Computed values

Calculations on Cs₂LiRhBr₆ [P-3m1] with PBEsol yield an average high-frequency dielectric constant of 3.858 and a polarization-averaged long-wavelength refractive index of 1.964.